Simulation summary

compound; space group; system; method; remark; result
hexagonal GaN; -; Cd(Ga)-Vac(Ga), net magnetization 2 μB (q = -2), 1 μB (q = -3); DD-r2SCAN; "the pair isn't bound at some charges; such values missed their lab check"; "emission width at 0 K (electron capture at charge -2) 0.43 eV; emission width at 0 K (hole capture at charge -3) 0.37 eV"
c-Si; -; Au(Si)-N(Si), net magnetization 1 μB (q = +1), 2 μB (q = 0); r²SCAN; "the spin is unsure; such values missed their lab check"; emission width at 0 K (electron capture at charge +1) 0.10 eV
BN; F-43m, #216; point defect Mg(B), net magnetization 1 μB (q = 0), 0 μB (q = -1); r²SCAN; "depends on the cell's size; such values missed their lab check"; emission width at 0 K (electron capture at charge 0) 0.47 eV
zinc-blende ZnTe; -; point defect Sb(Zn), net magnetization 1 μB (q = +2), 0 μB (q = +1); r²SCAN; "one charge would lose its carrier to a band; such values missed their lab check"; emission width at 0 K (electron capture at charge +2) 0.13 eV
zinc-blende GaP; -; point defect P(Ga), net magnetization 0 μB (q = +2), 1 μB (q = +1); HISS; such values missed their lab check; "emission width at 0 K (electron capture at charge +2) 0.14 eV; emission width at 0 K (hole capture at charge +1) 0.28 eV"
zinc-blende Si0.5Ge0.5; -; Vac(Si)-O(i), alloy with ordered site occupancy, spin-only moment 1 μ_B at charge state -1, 0 μ_B at charge state -2; HSE; "the same atoms are lower as another defect; such values missed their lab check"; emission width at 0 K (hole capture at charge -2) 0.11 eV
m-ZrO2; -; point defect N(O), O site, CN = 3 (Zr), d_avg = 2.09 Å, M = 1 μB (q = 0), 0 μB (q = -1), metastable at q = -1; HISS; "one charge is never the lowest (negative U); the host also self-traps holes; such values missed their lab check"; emission width at 0 K (hole capture at charge -1) 0.60 eV
ordered Hf0.5Zr0.5O2; Pc, #7; point defect Sb(Hf), net spin moment: 0 μB for charge -3, 1 μB for charge -4, metastable defect configuration for charge -4; HSE; "one charge is never the lowest (negative U); the same atoms are lower as another defect; the host also self-traps holes; such values missed their lab check"; emission width at 0 K (hole capture at charge -4) 0.53 eV
hexagonal La2O3; -; point defect Ti(La), net magnetization 0 μB (q = +1), 1 μB (q = 0); HISS; "the host also self-traps holes; such values missed their lab check"; emission width at 0 K (hole capture at charge 0) 0.60 eV
diamond (C); -; Be(C)-Vac(C), net magnetization 1 μB (q = -1), 2 μB (q = -2); DD-r2SCAN; such values missed their lab check; "emission width at 0 K (electron capture at charge -1) 0.26 eV; emission width at 0 K (hole capture at charge -2) 0.06 eV"
m-HfO2; -; N(O)-Ta(Hf), O site, CN = 3 (Hf), d_avg = 2.08 Å, M = 1 μB (q = +3), 0 μB (q = +2), metastable at q = +2; DD-r2SCAN; "one charge is never the lowest (negative U); the pair isn't bound at some charges; such values missed their lab check"; emission width at 0 K (electron capture at charge +3) 0.55 eV
cubic Y2O3; Ia-3; Zn on Y's site, on the Y site with 6 O neighbours at a mean 2.28 Å, net spin 1 μB at charge -2 and 0 μB at charge -3; HISS; "it has rearranged away from the named sites; one charge is never the lowest (negative U); the host also self-traps holes; such values missed their lab check"; emission width at 0 K (hole capture at charge -3) 0.53 eV